- rhombohedral NaCu3O2 (R-3m), pressure: 10 GPa: GGA-PBEsol min. optical phonon freq. at Γ (imag. as negative) 23.90 cm^-1, average high-frequency dielectric constant 6.501
- LiSrGaP2 (I-4m2), +1% uniaxial strain along [110]: SevenNet-l3i5 (machine-learned potential) min. optical phonon freq. at Γ (imag. as negative) 41.03 cm^-1
- trigonal Mg2PBr (P3m1), ε_biax = -3.6% in the (0001) plane, all other strains zero: GGA-PBE min. optical phonon freq. at Γ (imag. as negative) 75.40 cm^-1
- wurtzite SiGe (P63mc), ε = +2.4% along [11-20], all other strain components zero: PET-OMAD-S (machine-learned potential) min. optical phonon freq. at Γ (imag. as negative) 69.18 cm^-1